hydroxylated (1̄11) face of monoclinic-phase HfO₂ bearing 2.3 terminal and 2.3 bridging OH groups per square nanometer, C atom (in C6H17HfN2; bonded to 3 H and C; one of 2 alike) of the adsorbed product of the step O-Hf(NEtMe)3* → O-HfH(NEtMe)2* + MeN=CHMe (earlier: Hf(NEtMe)4 binds at O-H and loses NEtMe as HNEtMe), surface coverage 0.76 nm⁻² by r²SCAN ΔSCF on r²SCAN+rVV10 geometries (remark: not checked against measurements; the product may have lower forms) -> C 1s XPS chemical shift with respect to C bonded to 3 H and one C in gaseous tetrakis(ethylmethylamido)hafnium -0.13 eV, initial-state part of the C 1s shift (relative to C bonded to 3 H and C in gaseous Hf(NEtMe)4) 0.54 eV, final-state (screening) part of the C 1s shift (relative to C bonded to 3 H and C in gaseous Hf(NEtMe)4) -0.67 eV
SiO₂/4H-SiC (polar faces, model 4), C atom (bonded to 1 C at 1.64 Å and 3 Si at 1.90 to 1.93 Å; 2.6 Å from the defect's centre; 1.3 Å into the 4H-SiC from the interface at the Si face (0001) of 4H-SiC) at a regular C-C bond with added H (charge +1; 0.2 Å into the 4H-SiC from the interface at the Si face (0001) of 4H-SiC) in a stack by PBEsol ΔSCF on HSE06 geometries (remark: atoms' shifts narrowly missed their lab check; one small model of the interface; the passivant doesn't stay bonded at the defect) -> C 1s core-level shift (CLS) referenced to the same atom in the defect-free cell 0.39 eV, initial-state contribution to the C 1s core-level shift relative to the same atom without the defect 0.40 eV, C 1s ΔBE, final-state part (with defect minus without, same atom) -0.01 eV